First-principles data

[DD-PBE0 on HSE06 geometries] sapphire (aluminum(III) oxide), interstitial iridium atom, charge 0, spin 1/2, about C1 symmetry, nucleus: O with 3 Al at 1.81 to 1.98 Å and 1 Ir at 2.05 Å, 2.05 Å from the atom with the most spin (remark: this charge is never the stable one): isotropic ¹⁷O HFCC = -27.4 MHz, anisotropic ¹⁷O hyperfine coupling constant b (A∥ = a + 2b) = -9.77 MHz, CQ(¹⁷O) = 2.68 MHz, site spin magnetisation (Voronoi-cell integration) = 0.059 electrons
[DD-PBE0 on HSE06 geometries] monoclinic HfO2 (space group P21/c), Zr on Hf's site next to interstitial O, charge -1, spin 1/2, about C1 symmetry, nucleus: O with 3 Hf at 2.05 to 2.10 Å, 4.44 Å from the atom with the most spin (remark: this charge is never the stable one): isotropic ¹⁷O HFCC = -5.01 MHz, anisotropic ¹⁷O hyperfine coupling constant b (A∥ = a + 2b) = -3.11 MHz, CQ(¹⁷O) = -0.81 MHz, site spin magnetisation (Voronoi-cell integration) = 0.017 electrons